Calculated properties

Ru–CO bond cleavage in adsorbed Ru(CO), giving Ru* + CO*, on Ru(10-11) by optB88-vdW//rev-vdW-DF2 (remark: this method puts whole depositions too far uphill) -> reaction energy at infinite separation of the adsorbed species -0.09 eV
pristine Mo(110), reaction SiMe3(NEt2) → C7H18NSi* + H* (by C-H scission; SiMe3(NEt2) = (diethylamino)trimethylsilane), 1.12 nm² supercell by optB88-vdW//r2SCAN+rVV10 (remark: not checked against measurements) -> ΔE_rxn (separated reactants → adsorbed products) -1.53 eV